Computed values

With RPBE, we obtain for the NiIr2(110) surface (#71) an adsorption energy of atomic nitrogen at the GGA-RPBE level of 0.03 eV. With r2SCAN+rVV10, we obtain for ScFeSi (#62) a ΔH_f of -0.62 eV atom⁻¹. Calculations on Hf16Ti16BC31 (#123) (spin-paired calculation) with r²SCAN yield a ρ of 9.08 g/cm3, a cohesive energy (E_coh) of 7.49 eV atom⁻¹ and a N(E_F) of 0.129 per eV per atom. With r²SCAN, we obtain for the (101) surface of Sc3AsS (Pnma) (remark: on (101), O nearest to Sc, H to As) an E_a(H2O* dissociation, r2SCAN) of 0.15 eV and a TS energy for H2O bond scission calculated with the r2SCAN meta-GGA of -0.936 eV. Calculations on interstitial P in VMoC (#156) with r²SCAN yield a partial atomic volume of a single added P atom of 13.4 Å3 and a change in the cell's net magnetic moment due to a single phosphorus interstitial of 0.00 μB. With r2SCAN+rVV10, we obtain for the (001) surface of As4S5 (P21/m) an E_surf of 0.19 J m⁻². Calculations on CuAu-I-type Ga2SbAs with HSE yield a theoretical smallest direct band-gap energy E_g,dir of 0.56 eV, a theoretical electronic band gap E_g with SOC included of 0.36 eV, a ρ of 5.39 g/cm3 and a decomposition energy (negative if stable) of 35 meV atom⁻¹. Measurements on GaAs0.5Sb0.5 (alloy, F-43m) find a band gap of 0.81 eV. With r2SCAN+rVV10, we obtain for CdZn4Te5 (I-4) a ρ of 5.72 g/cm3, a decomposition energy (negative if stable) of 3 meV atom⁻¹ and a cohesive energy (E_coh) of 2.57 eV atom⁻¹. Calculations on the AcGaO3(110) surface (#221) with r2SCAN+rVV10 (remark: about 1.2 eV less on a face of like energy) yield an electron affinity at the semilocal level of 2.68 eV and a semi-local DFT ionization potential (IP) of 6.68 eV. Calculations on interstitial H in CaCuIn5 (#123) with r²SCAN yield a partial atomic volume of a single added H atom of 8.1 Å3 and a change in the cell's net magnetic moment due to a single hydrogen interstitial of 0.00 μB. With HSE, we obtain for Sc2SiS (I41/amd) an average volume per atom of 19.1 A^3/atom. With r²SCAN, we obtain for inverse Heusler Mn2CoSi a bulk elastic modulus of 168 GPa. Calculations on Ag substituting for Ge in GeNb2O6 (#15) with r2SCAN, against HSE06's band edges yield a donor energy level below the bottom of the conduction band of 1.94 eV, an acceptor energy level E_A measured from the top of the valence band of 0.79 eV, a distance of the deepest charge transition level from the closer band edge of 0.79 eV, a photon energy ħω_max at the maximum of the defect emission band of 1.18 eV and a classical barrier for nonradiative carrier capture of 0.41 eV. Calculations on the Hf4Cd2O(40-3) surface (#12) with r²SCAN yield an E_surf of 1.50 J m⁻². Calculations on LiCd2GaS4 (#121) with r2SCAN+rVV10 yield an elastic shear modulus of 19 GPa and a Young's modulus of 51 GPa. With r²SCAN, we obtain for the CsTmSiS4(001) surface (#19) (remark: 4f levels left out) an ionization potential of 3.84 eV. With the study of doping limits (r2SCAN, against HSE06's band edges), we obtain for BaSm2Te4 (#62) an n-type doping limit below the CBM of -0.62 eV and a p-type doping limit above the VBM of -0.42 eV. Calculations on Ba2PbUO6 (#225) with HSE yield a theoretical smallest direct band-gap energy E_g,dir of 2.51 eV. With r²SCAN, we obtain for interstitial He in ScHf3N2 (#164) a change in the cell's net magnetic moment due to a single helium interstitial of 0.00 μB. Calculations on Ge2Te3 (#166) with r2SCAN+D4 yield a bulk elastic modulus of 31 GPa. Calculations on AgV4O10 (#8) with r²SCAN (remark: the magnetic order is undecided) yield a site magnetic moment (max.) of 0.28 μB, a saturation magnetization of 0.06 T, a modulus of the electron spin polarization P(E_F) of 100 % and a ferromagnetic stabilization energy relative to the lowest competing magnetic order of 0.0 meV per magnetic atom. Calculations on interstitial Br in triclinic CaSi2O5 with the study of a defect (r2SCAN, against HSE06's band edges, with one trapped carrier's self-interaction removed) yield a defect formation energy (DFE) with E_F at the center of the band gap, under defect-favoring growth conditions of 6.42 eV and an interstitial E_f at E_F = E_g/2 (elemental chemical potential) of 5.34 eV. Calculations on CaLaFeWO6 (#1) with r2SCAN+U yield a ΔH_f of -2.76 eV atom⁻¹. Calculations on an isolated Ag solute atom in IrB2 (#59) with r²SCAN yield a silver heat of solution of 3.22 eV, a solution energy of Ag at the solubility limit of 3.22 eV and a lattice volume change per dissolved silver atom of 2.6 Å3.